Computed values

* K3Pb5ThF17 (potassium lead thorium fluoride) (Pm, #6), element: F: PET-MAD, harmonic, on a structure that the potential relaxed and DFT didn't MLIP-predicted mean force constant ⟨k⟩ of F atoms 61 N/m